crystal	symmetry	system	method	calculated band gap [eV]
(110)-oriented Al2Co3Si surface	No. 123	3.9 Å thin film	DFT (r2SCAN)	0.00
C2F3Sc4	No. 164	ultrathin sheet, 2-layer-thick film	HSE06+D3(BJ)	0.00
(11-20)-oriented Cd2HgSe5Zn2 surface	No. 160	8.3 Å thin film	HISS	2.45
Ge2LaNiPd	No. 129	-	DFT-PBEsol	0.00
(10-10)-oriented Ag6Ba2La surface	No. 191	7.2 Å thin film	hybrid DFT (HSE06)	0.00
(100)-oriented Cu2Hf2Pd surface	No. 127	13.6 Å thin film	vdW-DF	0.00
Ag4Ca5Pd	No. 123	-	hybrid DFT (HSE06)	0.00
(100)-oriented AuInTe2 surface	No. 4	20.5 Å thin film	TASK	0.83